Computed values

When the gas-phase electron–SOF4 collision process yielding the SOF3⁺ fragment ion, a neutral F atom and 2 free electrons is calculated with PBE0-D3(BJ)//ωB97X-D3(BJ) (remark: not checked against measurements), the thermodynamic threshold (T = 0 K) is 12.31 eV.

When the gas-phase dissociative ionization e⁻ + WF(NH2) → WF + NH2⁺ + 2 e⁻ is calculated with B2GP-PLYP-D3(BJ)//ωB97X-D3(BJ) (remark: not checked against measurements; a ground state's spin is unsure), the thermodynamic threshold (T = 0 K) is 15.70 eV.

When the gas-phase dissociative ionization e⁻ + RuF3Cl → RuF2Cl + F⁺ + 2 e⁻ is calculated with PBE0-D3(BJ)//ωB97X-D3(BJ) (remark: not checked against measurements; a ground state's spin is unsure), the thermodynamic threshold (T = 0 K) is 20.56 eV.

When the gas-phase electron–TaS2 collision process yielding the TaS⁺ fragment ion, a neutral S atom and 2 free electrons is calculated with ωB97M-V//ωB97X-D3(BJ) (remark: not checked against measurements; a ground state's spin is unsure), the thermodynamic threshold (T = 0 K) is 12.69 eV.